Simulation summary

- niobium disilicide (space group P6_222), randomly distributed Nb vacancies, 12.2 per 100 lattice sites, or 37% of the Nb sites: r2SCAN on PBEsol geometries approximate relative contribution of niobium to the PDOS at E_F 66 %, approximate relative contribution of silicon to the PDOS at E_F 34 %
- amorphous InGaZnO4 cooled from the melt at 3 K/ps, O atom (bonded to 2 In and 2 Zn; 3.05 Å from the defect) at interstitial H (charge -1; as a hydroxyl; nearest metals In at 2.5 Å, Zn at 2.6 Å, In at 2.6 Å, Ga at 2.8 Å and Zn at 2.8 Å): HSE06 on r2SCAN geometries (remark: such values missed their lab check; a learned potential made the glass; it may ionize in a larger cell; metals trap two of the electrons, and in HSE06 such forms are almost never as stable as charge +1) C_Q(¹⁷O) -1.82 MHz
- near-interfacial interstitial H in a stack of nitrided SiO2 on the polar faces of 4H-SiC, 3.5 Å into the amorphous SiO2 from interface 1, the Si face, (0001), of 4H-SiC against nitrided SiO2, bonded to 1 C at charge +1, bonded to 1 Si at charge -1: HISS (remark: one site in one model; one charge is only metastable; its depth differs with its charge; the same calculation in HSE06 missed its lab check) (+1/0) charge transition level above the VBM of 4H-SiC 4.90 eV
- Si (Fd-3m) with B on 3.12% of the Si sites (1.5×10²¹ cm⁻³), periodic array of neutral dopants, at the undoped r2SCAN lattice, no spin-orbit coupling: r²SCAN (remark: not checked against measurements) Fermi level depth below the valence band maximum (undoped host, rigid-band approximation, same hole concentration) 0.396 eV, rigid-band DOS at E_F of the host at the same p-type carrier concentration 6.3e+21 per eV per cm³
- HCN_ad → CH_ad + N_ad on IrSi (011) (Si-terminated, axes b < a < c): RPBE//rev-vdW-DF2 (remark: not checked against measurements) energy of reaction with all species adsorbed separately 1.65 eV
- AlCl3 on clean Rh(111), coverage 1.01 per nm², reacted: split into AlCl2 (on Rh) and Cl (on Rh), 1 Al-Cl bond opened: r2SCAN+rVV10 (remark: this method missed its lab check; counts from the monomer, though the vapour can be largely dimers; other products may be lower) adsorption energy with surface reaction, referenced to the gas-phase molecule (exothermic negative) -2.63 eV
- gas-phase dissociative electron attachment e⁻ + Al(SiMe3)Cl2 → AlCl2 + SiMe3⁻: ωB97M-V//ωB97X-D3(BJ) (remark: not checked against measurements) 0 K thermochemical threshold energy 2.25 eV
- clean TiN(100) slab, O atom (in CO; bonded to C) of the adsorbed product of the step Ru(dmbd)(CO)3 → Ru(dmbd)(CO)2* + CO* (dmbd = 2,3-dimethylbutadiene), coverage 0.86 per nm²: r2SCAN ΔSCF on r2SCAN+rVV10 geometries (remark: not checked against measurements; the product may have lower forms) shift in oxygen 1s binding energy, after addition of the substrate's work function before adsorption, from that of oxygen bonded to carbon in Ru(dmbd)(CO)3 vapour -3.45 eV, initial-state part of the O 1s shift (relative to O bonded to C in gaseous Ru(dmbd)(CO)3, after adding the adsorbate-free surface's work function) -0.48 eV, final-state (screening) part of the O 1s shift (relative to O bonded to C in gaseous Ru(dmbd)(CO)3, after adding the adsorbate-free surface's work function) -2.97 eV